formula & symmetry & system & functional & remark & magnetic moment of the scandium atom in the minimum-energy configuration [μB] & relaxation volume Ω_rel of the lowest-energy state [Å3] & closest Sc-Ti contact in the lowest-energy structure [angstrom] \\
\hline
Ti & P63/mmc & Sc migration by the vacancy mechanism, on Ti's site, paired with a vacancy of Ti & r2SCAN & a structure wasn't relaxed in its final electronic state & 0 & -0.9 & 2.85 \\